First-principles data

Task: estimate the MACE-MPA-0 (machine-learned potential) result for CoAg in P-3m1.
Answer: frequency of the lowest Γ-point optical mode (negative values denote imaginary frequencies) 43.78 cm^-1

Q: What does DFT-PBE give for boron subphosphide (B6P) in R-3m (external pressure of 1.5 GPa)?
A: The frequency of the lowest Γ-point optical mode (negative values denote imaginary frequencies) is 328.6 cm^-1.

Task: estimate the EAM (force field) result for α-cobalt in P63/mmc.
Answer: frequency of the lowest Γ-point optical mode (negative values denote imaginary frequencies) 131.9 cm^-1

Q: What does DFT-PBEsol give for triiron silicide (Fe3Si) in Fm-3m?
A: The frequency of the lowest Γ-point optical mode (negative values denote imaginary frequencies) is 265.2 cm^-1.

Q: What does GFN1-xTB (tight binding) give for InGaN2 in P-4m2 (shear strain of +5.4% between the [110] and [001] directions)?
A: The frequency of the lowest Γ-point optical mode (negative values denote imaginary frequencies) is 102.8 cm^-1.

Task: estimate the DFT-PBEsol result for TaNbC2 in P-6 (using the TaNbN2 cell parameters).
Answer: frequency of the lowest Γ-point optical mode (negative values denote imaginary frequencies) -108.5 cm^-1

Q: What does Tersoff (force field) give for SiGe7 in P-43m (ε_biax = +0.8% in the (111) plane)?
A: The frequency of the lowest Γ-point optical mode (negative values denote imaginary frequencies) is 156.1 cm^-1.

Task: estimate the DFT-PBEsol result for CuAu-I ordered InGaAs2 (+2% [110] uniaxial strain).
Answer: frequency of the lowest Γ-point optical mode (negative values denote imaginary frequencies) 57.85 cm^-1

Q: What does DFT-r2SCAN give for Cd2STe in P3m1 (ε_biax = +3% in the (0001) plane)?
A: The frequency of the lowest Γ-point optical mode (negative values denote imaginary frequencies) is 34.55 cm^-1.

Task: estimate the optB88-vdW result for 1T-TiSSe.
Answer: frequency of the lowest Γ-point optical mode (negative values denote imaginary frequencies) 118.0 cm^-1

Q: What does PET-OMat-S (machine-learned potential) give for W3Re in P4/mmm?
A: The frequency of the lowest Γ-point optical mode (negative values denote imaginary frequencies) is 59.30 cm^-1.

Task: estimate the WC result for hcp rhodium in P63/mmc.
Answer: frequency of the lowest Γ-point optical mode (negative values denote imaginary frequencies) 145.0 cm^-1

Task: estimate the DFT-PBE result for NbW3 in Fm-3m.
Answer: frequency of the lowest Γ-point optical mode (negative values denote imaginary frequencies) 166.8 cm^-1

Q: What does DFT-PBEsol give for Mg2CdZnO4 in Pm (ε_biax = -1% in the (001) plane)?
A: The frequency of the lowest Γ-point optical mode (negative values denote imaginary frequencies) is 71.04 cm^-1.

Task: estimate the DFT (LDA) result for Bi2PbSnO6 in R-3.
Answer: frequency of the lowest Γ-point optical mode (negative values denote imaginary frequencies) 66.70 cm^-1

Task: estimate the DFT-r2SCAN result for LiMg7 in P-6m2 (ε_biax = +1% in the (0001) plane).
Answer: frequency of the lowest Γ-point optical mode (negative values denote imaginary frequencies) 102.2 cm^-1

Q: What does MACE-MPA-0 (machine-learned potential) give for SrHfZn4Sb4 in P2/m (remark: doubtful: it relaxed to a cell whose proportions differ from the given one's by over 8%)?
A: The frequency of the lowest Γ-point optical mode (negative values denote imaginary frequencies) is 20.76 cm^-1.

Task: estimate the DFT (LDA) result for copper cadmium germanium selenide (Cu2CdGeSe4) in I-42m.
Answer: frequency of the lowest Γ-point optical mode (negative values denote imaginary frequencies) 37.67 cm^-1

In the lab, unstrained Na2CO3 (C2/m) shows a refractive index of 1.535 (powder).
Task: estimate the DFT-PBE result for sodium carbonate (Na2CO3) in C2/m (ε_biax = +1.5% in the (001) plane).
Answer: frequency of the lowest Γ-point optical mode (negative values denote imaginary frequencies) -81.48 cm^-1, average high-frequency dielectric constant 2.319 and static refractive index n(0) averaged over directions 1.523

Q: What does SevenNet-0+D3(BJ) (machine-learned potential) give for LaBiAl2O6 in R32?
A: The frequency of the lowest Γ-point optical mode (negative values denote imaginary frequencies) is -95.20 cm^-1.

Q: What does SevenNet-0 (machine-learned potential) give for La3NbO7 in Cmmm?
A: The frequency of the lowest Γ-point optical mode (negative values denote imaginary frequencies) is -72.82 cm^-1.

Q: What does DFT (LDA) give for ScCd3C in Pm-3m?
A: The frequency of the lowest Γ-point optical mode (negative values denote imaginary frequencies) is -94.16 cm^-1.

Task: estimate the DFT-PBEsol result for MgZnO2 in I-42d (ε_biax = +1% in the (100) plane).
Answer: frequency of the lowest Γ-point optical mode (negative values denote imaginary frequencies) 147.6 cm^-1, average high-frequency dielectric constant 3.774 and static refractive index n(0) averaged over directions 1.943

Task: estimate the DFT-r2SCAN result for Al2AsSb in P4/mmm (external pressure of 2 GPa).
Answer: frequency of the lowest Γ-point optical mode (negative values denote imaginary frequencies) -58.91 cm^-1

Task: estimate the DFT-PBEsol result for CoMoSi4 in Cmmm.
Answer: frequency of the lowest Γ-point optical mode (negative values denote imaginary frequencies) -129.8 cm^-1

Task: estimate the PET-OMAD-S (machine-learned potential) result for MgGaTe2I in P2/m.
Answer: frequency of the lowest Γ-point optical mode (negative values denote imaginary frequencies) 34.62 cm^-1

Q: What does SevenNet-l3i5 (machine-learned potential) give for Ca3ZnO4 in Pm-3m?
A: The frequency of the lowest Γ-point optical mode (negative values denote imaginary frequencies) is -187.6 cm^-1.

Q: What does PET-MAD-S 1.6 (machine-learned potential) give for TaNbN2 in P-6?
A: The frequency of the lowest Γ-point optical mode (negative values denote imaginary frequencies) is 150.3 cm^-1.

Q: What does PBE+D3(BJ) give for Ga5Al3Se8 in P3m1?
A: The frequency of the lowest Γ-point optical mode (negative values denote imaginary frequencies) is 13.43 cm^-1.

Task: estimate the DFT-PBE result for InGaTe2 in I4/mcm (+2.4% [001] uniaxial strain).
Answer: frequency of the lowest Γ-point optical mode (negative values denote imaginary frequencies) -51.33 cm^-1

Task: estimate the DFT-PBEsol result for tantalum nitride (TaN) in P63/mmc.
Answer: frequency of the lowest Γ-point optical mode (negative values denote imaginary frequencies) 105.8 cm^-1

Q: What does PET-OMAD-S+D3(BJ) (machine-learned potential) give for 3R-tungsten disulfide (external pressure of 1.5 GPa)?
A: The frequency of the lowest Γ-point optical mode (negative values denote imaginary frequencies) is 294.0 cm^-1.